With r²SCAN, we obtain for a Ga atom (neighbours O at 1.83, 1.86, 1.89 and 1.91 Å; nearest metal In at 3.10 Å; 3.9 Å from the defect) at an O vacancy (charge +2; the missing O was bonded to 2 In and 1 Ga; nearest metals Ga at 2.0 Å, In at 2.4 Å, Zn at 2.8 Å, Ga at 2.8 Å and In at 2.8 Å) in amorphous InGaZnO$_{4}$ with a low mass density of 4.75 g cm⁻³ (remark: such values missed their lab check; a learned potential made the glass; includes a lasting rearrangement of the glass) a ⁷¹Ga NMR quadrupolar coupling parameter C_Q of 14.5 MHz and a η (EFG) of 0.37.